At the DFT (r2SCAN) level, Cu4Zn2SiGeSe6Te2 (space group Pm, no. 6) shows a mixing energy relative to Cu2ZnSiSe3Te and Cu2ZnGeSe3Te in the Cm structure of 0.788 meV atom⁻¹. According to DFT-PBEsol, a neutral Co-on-Mo antisite defect in TiVMoCo (space group F-43m, no. 216) (32-atom host supercell, chemical potentials taken from the elemental phases) has a formation energy E_f of 0.10 eV. According to DFT (r2SCAN), an Au-for-Cu substitution (site 2 of 2) in MgCu2Zn10 (space group P-1, no. 2) (1/4 substitution) has a substitutional energy of -0.14 eV. According to DFT (r2SCAN), neutral interstitial Cs in Cs3PS3 (space group R3m, no. 160) (supercell size: 56 atoms) has a net spin magnetisation per cell of 1 μ_B and a maximum local spin moment of 0.231 μ_B.